Simulation summary

Task: estimate the rev-vdW-DF2 result for Ni in place of one Si atom 1.5 Å below the Si-terminated CoSi2(111) surface.
Answer: Ni height above the topmost atoms of the clean surface -1.38 angstrom, distance of Ni from the ideal lattice position 0.08 angstrom, nearest-neighbor Ni–Co distance 2.31 angstrom, nearest-neighbor Ni–Si distance 2.54 angstrom, Ni Bader charge -0.05 e and max. host atom displacement 0.10 angstrom

Q: What does rev-vdW-DF2 give for Ni in place of one Rh atom 3.3 Å below the Si-terminated MnP-type RhSi(011) surface (axes b < a < c)?
A: The Ni height above the topmost atoms of the clean surface is -3.31 angstrom, the distance of Ni from the ideal lattice position is 0.05 angstrom, the nearest-neighbor Ni–Si distance is 2.35 angstrom, the nearest-neighbor Ni–Rh distance is 2.79 angstrom, the Ni Bader charge is -0.25 e and the max. host atom displacement is 0.09 angstrom.

Q: What does rev-vdW-DF2 give for Ni in place of one Rh atom 1.8 Å below the Rh(100) surface?
A: The Ni height above the topmost atoms of the clean surface is -1.88 angstrom, the distance of Ni from the ideal lattice position is 0.05 angstrom, the nearest-neighbor Ni–Rh distance is 2.61 angstrom, the Ni Bader charge is 0.21 e and the max. host atom displacement is 0.06 angstrom.

Task: estimate the rev-vdW-DF2 result for substitutional Ni at the Ta site 4.2 Å below the Si-terminated TaSi₂(101̄2) surface.
Answer: Ni height above the topmost atoms of the clean surface -4.24 angstrom, distance of Ni from the ideal lattice position 0.22 angstrom, nearest-neighbor Ni–Si distance 2.51 angstrom, Ni Bader charge -0.14 e and max. host atom displacement 0.14 angstrom

Q: What does rev-vdW-DF2 give for Ni in place of one Ti atom 1.0 Å below the Si-terminated C54-TiSi2(111) surface (axes a < b < c) (remark: the clean surface is partly reconstructed)?
A: The Ni height above the topmost atoms of the clean surface is -1.27 angstrom, the distance of Ni from the ideal lattice position is 0.34 angstrom, the nearest-neighbor Ni–Si distance is 2.36 angstrom, the Ni Bader charge is -0.39 e and the max. host atom displacement is 0.36 angstrom.

Task: estimate the rev-vdW-DF2 result for a substitutional Ni impurity at a lattice site 2.1 Å beneath the (0001) surface of Ru.
Answer: Ni height above the topmost atoms of the clean surface -2.08 angstrom, distance of Ni from the ideal lattice position 0.03 angstrom, nearest-neighbor Ni–Ru distance 2.58 angstrom, Ni Bader charge 0.04 e and max. host atom displacement 0.03 angstrom

Task: estimate the rev-vdW-DF2 result for Ni_Si in the topmost plane of tetragonal MoSi₂(112) (Si termination) (Ni moves off-site on relaxation).
Answer: Ni height above the topmost atoms of the clean surface -0.27 angstrom, distance of Ni from the ideal lattice position 1.04 angstrom, nearest-neighbor Ni–Si distance 2.21 angstrom, nearest-neighbor Ni–Mo distance 2.55 angstrom, Ni Bader charge -0.47 e and max. host atom displacement 0.61 angstrom

Q: What does rev-vdW-DF2 give for a substitutional Ni impurity at a lattice site 4.1 Å beneath the (111) surface of Cu?
A: The Ni height above the topmost atoms of the clean surface is -4.15 angstrom, the distance of Ni from the ideal lattice position is 0.00 angstrom, the nearest-neighbor Ni–Cu distance is 2.54 angstrom, the Ni Bader charge is -0.08 e and the max. host atom displacement is 0.02 angstrom.

Q: What does rev-vdW-DF2 give for a single Ni-for-Si substitution in the terminating Si plane of NbSi₂(101̄2) (Ni moves off-site on relaxation)?
A: The Ni height above the topmost atoms of the clean surface is -1.12 angstrom, the distance of Ni from the ideal lattice position is 1.16 angstrom, the nearest-neighbor Ni–Si distance is 2.16 angstrom, the nearest-neighbor Ni–Nb distance is 2.51 angstrom, the Ni Bader charge is -1.05 e and the max. host atom displacement is 0.37 angstrom.

Task: estimate the rev-vdW-DF2 result for a single Ni-for-Co substitution 0.1 Å under the mixed Co–Si termination of CoSi(100).
Answer: Ni height above the topmost atoms of the clean surface -0.06 angstrom, distance of Ni from the ideal lattice position 0.02 angstrom, nearest-neighbor Ni–Si distance 2.29 angstrom, nearest-neighbor Ni–Co distance 2.60 angstrom, Ni Bader charge -0.43 e and max. host atom displacement 0.04 angstrom

Q: What does rev-vdW-DF2 give for Ni_Pd in the outermost atomic layer of Pd(100) (remark: magnetic, but relaxed without spin)?
A: The Ni height above the topmost atoms of the clean surface is -0.25 angstrom, the distance of Ni from the ideal lattice position is 0.25 angstrom, the nearest-neighbor Ni–Pd distance is 2.58 angstrom, the Ni Bader charge is 0.22 e and the max. host atom displacement is 0.08 angstrom.

Task: estimate the rev-vdW-DF2 result for Ni in place of one Si atom 3.1 Å below the Ni-terminated δ-Ni2Si(100) surface (axes b < a < c).
Answer: Ni height above the topmost atoms of the clean surface -3.07 angstrom, distance of Ni from the ideal lattice position 0.03 angstrom, distance from the Ni atom to its nearest Ni neighbor 2.33 angstrom, Ni Bader charge -0.06 e and max. host atom displacement 0.20 angstrom